DFT results

β-SiC, cadmium atom occupying a silicon lattice site (CdSi), charge state -2 | r2SCAN + T-matrix (remark: not checked against measurements; the defect's scattering is probably a little low; a charged defect's resonance can depend on the cell's size) | lowest resonant phonon-scattering frequency, sharp or broad, from the scattering phase shifts 4.1 THz
monoclinic HfO2 (P21/c), N on O's site, threefold O site, charge +4, 1 unpaired electron, N relaxed off the site, like an interstitial beside a vacancy | HSE06 (partly with r2SCAN force constants) + T-matrix (remark: not checked against measurements; the defect's scattering is probably a little low; a charged defect's resonance can depend on the cell's size; leaves out scattering by the defect's spin or reorientation; the host's anharmonic force constants fit less well than usual) | lowest resonant phonon-scattering frequency, sharp or broad, from the scattering phase shifts 5.2 THz
zinc-blende InP (F-43m), F on P's site, charge +2, F relaxed off the site | PBEsol (partly with r2SCAN force constants) + T-matrix (remark: not checked against measurements; the defect's scattering is probably a little low; a charged defect's resonance can depend on the cell's size; rough, as an atom is too loosely held to be harmonic) | lowest resonant phonon-scattering frequency, sharp or broad, from the scattering phase shifts 1.0 THz
beta-Ga$_2$O$_3$ (No. 12), phosphorus atom occupying an oxygen lattice site (PO), threefold-coordinated O site (two tetrahedral Ga neighbors), +1 charge state, P relaxed off-site | PBEsol (partly with r2SCAN force constants) + T-matrix (remark: not checked against measurements; the defect's scattering is probably a little low; a charged defect's resonance can depend on the cell's size) | lowest resonant phonon-scattering frequency, sharp or broad, from the scattering phase shifts 2.5 THz
cubic diamond (C), palladium at a substitutional site (PdC), charge state +2 | HSE06 (partly with r2SCAN force constants) + T-matrix (remark: not checked against measurements; from a small supercell, whose images affect the defect strongly) | lowest resonant phonon-scattering frequency, sharp or broad, from the scattering phase shifts 5.6 THz
ZnO, magnesium in an interstitial position ($\mathrm{Mg_{i}}$), charge state +2 | r2SCAN + T-matrix (remark: not checked against measurements; the defect's scattering is probably a little low; a charged defect's resonance can depend on the cell's size; rough, as an atom is too loosely held to be harmonic) | lowest resonant phonon-scattering frequency, sharp or broad, from the scattering phase shifts 0.26 THz
ZnTe, hydrogen atom occupying a tellurium lattice site (HTe), net charge +1, off-centre H in the optimised geometry, akin to an interstitial with an adjacent vacancy | PBEsol (partly with r2SCAN force constants) + T-matrix (remark: not checked against measurements; the defect's scattering is probably a little low; a charged defect's resonance can depend on the cell's size) | lowest resonant phonon-scattering frequency, sharp or broad, from the scattering phase shifts 2.3 THz
cubic AlP, hydrogen atom occupying a phosphorus lattice site (HP), defect charge +2, H relaxes away from the ideal site | r2SCAN + T-matrix (remark: not checked against measurements; the defect's scattering is probably a little low; a charged defect's resonance can depend on the cell's size) | lowest resonant phonon-scattering frequency, sharp or broad, from the scattering phase shifts 6.8 THz
ZnInGaO4 (R3m), Si on Zn's site, ordered model, charge +2 | r2SCAN + T-matrix (remark: not checked against measurements; the defect's scattering is probably a little low; a charged defect's resonance can depend on the cell's size; the real, disordered material conducts heat much less well) | lowest resonant phonon-scattering frequency, sharp or broad, from the scattering phase shifts 2.2 THz
zinc-blende GaAs (F-43m), Cr on Ga's site, neutral, 3 unpaired electrons | HSE06 (partly with r2SCAN force constants) + T-matrix (remark: not checked against measurements; leaves out scattering by the defect's spin or reorientation; rough, as its electronic state depends on the k-points; rough, as an atom is too loosely held to be harmonic) | lowest resonant phonon-scattering frequency, sharp or broad, from the scattering phase shifts 0.61 THz
BN (F-43m), interstitial P, charge +1 | HSE06 (partly with r2SCAN force constants) + T-matrix (remark: not checked against measurements; the defect's scattering is probably a little low; a charged defect's resonance can depend on the cell's size) | lowest resonant phonon-scattering frequency, sharp or broad, from the scattering phase shifts 6.1 THz
diamond cubic Si (Fd-3m), interstitial N, neutral, 1 unpaired electron | PBEsol (partly with r2SCAN force constants) + T-matrix (remark: not checked against measurements; leaves out scattering by the defect's spin or reorientation; from a small supercell, whose images affect the defect strongly) | lowest resonant phonon-scattering frequency, sharp or broad, from the scattering phase shifts 2.4 THz
rutile SnO$_2$, magnesium atom occupying a tin lattice site (MgSn), -1 charge state with 1 unpaired e⁻ | HSE06 (partly with r2SCAN force constants) + T-matrix (remark: not checked against measurements; the defect's scattering is probably a little low; a charged defect's resonance can depend on the cell's size; leaves out scattering by the defect's spin or reorientation; the change in the bonds probably reaches beyond the atoms calculated) | lowest resonant phonon-scattering frequency, sharp or broad, from the scattering phase shifts 3.2 THz
MgO, phosphorus atom occupying a magnesium lattice site (PMg), charge state +3 | HSE06 (partly with r2SCAN force constants) + T-matrix (remark: not checked against measurements; the defect's scattering is probably a little low; a charged defect's resonance can depend on the cell's size) | lowest resonant phonon-scattering frequency, sharp or broad, from the scattering phase shifts 11 THz
cubic In$_2$O$_3$, phosphorus atom occupying an indium lattice site (PIn), indium site of C2 point symmetry, defect with charge +2 e | r2SCAN + T-matrix (remark: not checked against measurements; the defect's scattering is probably a little low; a charged defect's resonance can depend on the cell's size) | lowest resonant phonon-scattering frequency, sharp or broad, from the scattering phase shifts 2.1 THz
zinc blende Ge$_{0.5}$Si$_{0.5}$ (No. 216), rhodium atom occupying a silicon lattice site (RhSi), ordered model, charge q = 0, spin moment 1 μ$_B$ | HSE06 (partly with r2SCAN force constants) + T-matrix (remark: not checked against measurements; leaves out scattering by the defect's spin or reorientation; rough, as its electronic state depends on the k-points; the real, disordered material conducts heat much less well) | lowest resonant phonon-scattering frequency, sharp or broad, from the scattering phase shifts 1.2 THz
GaN, tantalum atom occupying a gallium lattice site (TaGa), charge state +2 | PBEsol (partly with r2SCAN force constants) + T-matrix (remark: not checked against measurements; the defect's scattering is probably a little low; a charged defect's resonance can depend on the cell's size; from a small supercell, whose images affect the defect strongly) | lowest resonant phonon-scattering frequency, sharp or broad, from the scattering phase shifts 3.4 THz
corundum (Al$_2$O$_3$), carbon atom occupying an oxygen lattice site (CO), net charge +4, off-centre C in the optimised geometry, akin to an interstitial with an adjacent vacancy | HSE06 (partly with r2SCAN force constants) + T-matrix (remark: not checked against measurements; the defect's scattering is probably a little low; a charged defect's resonance can depend on the cell's size) | lowest resonant phonon-scattering frequency, sharp or broad, from the scattering phase shifts 4.9 THz
ZnSe, germanium atom occupying a zinc lattice site (GeZn), charge-neutral | r2SCAN + T-matrix (remark: not checked against measurements) | lowest resonant phonon-scattering frequency, sharp or broad, from the scattering phase shifts 1.2 THz
GaP, fluorine atom occupying a phosphorus lattice site (FP), charge state 0, optimized geometry with off-center F, similar to an interstitial-vacancy complex | r2SCAN + T-matrix (remark: not checked against measurements) | lowest resonant phonon-scattering frequency, sharp or broad, from the scattering phase shifts 2.2 THz
β-Si3N4 (P63/m), interstitial O, neutral | PBEsol (partly with r2SCAN force constants) + T-matrix (remark: not checked against measurements; this method makes the pure crystal's conductivity far too high) | lowest resonant phonon-scattering frequency, sharp or broad, from the scattering phase shifts 5.3 THz
argutite (GeO$_2$), tin atom occupying a germanium lattice site (SnGe), charge-neutral | HSE06 (partly with r2SCAN force constants) + T-matrix (remark: not checked against measurements) | lowest resonant phonon-scattering frequency, sharp or broad, from the scattering phase shifts 4.4 THz
monoclinic ZrO$_2$ (No. 14), nickel in an interstitial position ($\mathrm{Ni_{i}}$), charge state +2 | HSE06 (partly with r2SCAN force constants) + T-matrix (remark: not checked against measurements; the defect's scattering is probably a little low; a charged defect's resonance can depend on the cell's size; the host's anharmonic force constants fit less well than usual) | lowest resonant phonon-scattering frequency, sharp or broad, from the scattering phase shifts 4.5 THz
AlN, yttrium atom occupying an aluminum lattice site (YAl), charge-neutral | r2SCAN + T-matrix (remark: not checked against measurements) | lowest resonant phonon-scattering frequency, sharp or broad, from the scattering phase shifts 3.8 THz
zinc blende BP, aluminum in an interstitial position ($\mathrm{Al_{i}}$), +2 charge state with 1 unpaired e⁻ | HSE06 (partly with r2SCAN force constants) + T-matrix (remark: not checked against measurements; leaves out scattering by the defect's spin or reorientation; from a small supercell, whose images affect the defect strongly; the force constants are rough) | lowest resonant phonon-scattering frequency, sharp or broad, from the scattering phase shifts 9.3 THz